First-principles data

the gas-phase dissociative ionization e⁻ + GeMe2(OMe)2 → GeMe2(OMe)⁺ + OCH3 + 2 e⁻ was studied in r2SCAN-D4//ωB97X-D3(BJ) (remark: not checked against measurements), where its thermochemical threshold Eth(0 K) equals 10.16 eV.
Within GGA-PBEsol, wurtzite-type AlN with magnesium substituted on 25% and tungsten on 8.33% of the cation sites (stress-free, Al32Mg12W4N48 SQS supercell, one configuration, monodomain) (remark: not checked against measurements; the gap is narrow, which makes responses unsure) is found to have a piezoelectric coefficient e33 of 1.93 C m⁻², a piezoelectric coefficient e31 of -0.56 C m⁻², a piezoelectric coefficient e15 of -0.30 C m⁻² and an effective thin-film piezoelectric coefficient e31,f of -1.44 C m⁻².
Within ωB97M-V/SMD//B3LYP-D4, neutral Si–O bond hydrolysis in SiF3–OSi(OH)F2 (SiO2 cluster model) in water (neat H₂O, associative path, 3 added explicit H₂O) (remark: this method missed its lab check; no saddle was found, so a constrained structure stands in for it) is found to have an electronic energy ΔE of the first TS (formation of the silicon-oxygen bond) with the isolated reactants as zero of -36.7 kJ/mol.
Within transition-state theory on r2SCAN+rVV10, the reaction HfCp2Cl2 → Hf(C5H5)Cl2* + C5H5* (with further changes of bonds; HfCp2Cl2 = dichlorobis(cyclopentadienyl)hafnium) on bare C54-TiSi2(001) (1.57 nm² cell, gas at 10 Pa) (remark: this method missed its lab check on sticking probabilities; a higher saddle may lie on the way; other bonds change too; the adsorbed molecule has a nearly broken bond; the saddle may be that of another motion; the slab has a lower form) is found to have a log10 of the pre-exponential factor for the reaction from the adsorbed state in s⁻¹ at 250 °C of 12.6 and a lg(k/s⁻¹) for the reaction starting from the adsorbed state, 250 °C of 12.7.
Within ωB97M-V/SMD//B3LYP-D4, aqueous Si–N cleavage of the SiF3-NH2 cluster model of SiN_x with water as the reactant and H3PO4 as the promoter (1 M etchant, 3 more waters treated explicitly, associative channel, distinct from the lowest-lying path found) (remark: this method missed its lab check; ωB97M-V's Si-N barriers are far below those from measured etch rates) is found to have a ΔG‡ at 25 °C (maximum rise in G from the reactants or any prior minimum) of 66.3 kJ/mol.
Within HSE06-D3(BJ)//r2SCAN+rVV10, the reaction [C6H6N]* + Mo(PhEt)2 → [C6H6N]Mo(PhEt)* + PhEt (Mo(PhEt)2 = bis(ethylbenzene)molybdenum) at a full inhibitor layer of aniline (bound by aniline + OH* → C6H6N* + H2O; 4.5 per nm²), less one molecule per cell, on a-Al2O3 (7.2 OH/nm²) (simulation cell cross-section 1.11 nm²) (remark: not checked against measurements; one patch of a glass that a learned potential made; the slab has a lower form) is found to have an overall reaction energy, separated reactants to separated products of 1.20 eV.
Within r2SCAN+rVV10//rev-vdW-DF2, COH on Si-terminated NbSi2(10-12) (remark: the same calculation in rev-vdW-DF2 missed its lab check) is found to have an E_f [CH4(g)/H2O(g)/H2(g) reference] of 2.01 eV.
Within r2SCAN+rVV10, an antiparallel bilayer of Bi2Se3 on InSe with its upper layer shifted 5/12 of the cell's long diagonal from AbbA AcBaC stacking (sites lettered from the bottom, anions in capitals, strained to a common lattice, AbbA BaCbA is at 1/3) (remark: not checked against measurements) is found to have an energy relative to AbbA BaCbA stacking of 9.93 meV per unit cell, a perpendicular distance between facing atomic planes of neighbouring layers of 3.131 Å and a potential step ΔV (upper minus lower vacuum) of 8.6 mV.